Calculated properties

amorphous In-Ga-Zn-O (In:Ga:Zn = 2:3:1), In atom (neighbours O at 2.04, 2.12, 2.12, 2.19 and 2.19 Å; nearest metal Ga at 3.17 Å; 1.83 Å from the defect) at an O vacancy (charge +2; the missing O was bonded to 2 In and 2 Zn; nearest metals In at 1.8 Å, Zn at 2.0 Å, Zn at 2.3 Å, In at 3.0 Å and Ga at 3.3 Å); HSE06 on r2SCAN geometries (remark: such values missed their lab check, which had only other elements; a learned potential made the glass); quadrupole coupling C_Q of ¹¹⁵In: 288 MHz; field-gradient asymmetry η: 0.67
an N dangling bond (backed by three Ga) near the interface of SiO2 on the polar faces of Al0.25Ga0.75N, 0.9 Å into the Al0.25Ga0.75N from interface 2, the N face, (000-1), of Al0.25Ga0.75N against SiO2, total charge 0, reaction: N-H → bare N + H on a nearby anion; r2SCAN (remark: one path at one site in one model; not checked against measurements); forward barrier: 1.14 eV; reverse barrier: 0.36 eV; reaction energy (final less initial state): 0.78 eV
the reaction SiH3CH3* → SiH2CH3* + H* on Si-terminated C54-TiSi2(111) precovered with 1.7 C6H6 per nm², 1.82 nm² cell; rev-vdW-DF2 (remark: this method missed its lab check on clean surfaces' barriers; any barrier to entering the layer is left out); energy of the transition state relative to the gas-phase reactant: -0.41 eV
Si(110), with one H on each top Si atom, then modified (H replaced by F: 0.8 per nm²), recoil ejection of SiF from the surface, kick along the outward normal to the group SiF as a whole, which has 3 Si-Si bonds to the surface and whose Si lies 1.31 Å below the highest atom, 1.25 nm² cell at 0 K; r2SCAN molecular dynamics (remark: not checked against measurements); outward kinetic energy left to the SiF once it has escaped (estimated after a recoil of 10.1 eV): 0.49 eV